Simulation summary

Task: estimate the DFT (r2SCAN) result for a V(S)-O(S) pair in molybdenite (MoS2) (P63/mmc) (polytype 2H, measured unit-cell dimensions, charge q = 0) (remark: such values missed their lab check, which had only other elements).
Answer: initial-state Mo 3d binding-energy shift from the perfect crystal (mean over 3 atoms 1.7 Å from the defect's centre) 0.17 eV, initial-state S 2p binding-energy shift from the perfect crystal (mean over 6 atoms 3.4 Å from the defect's centre) 0.04 eV and initial-state S 2p binding-energy shift from the perfect crystal (mean over 6 atoms 3.6 Å from the defect's centre) 0.06 eV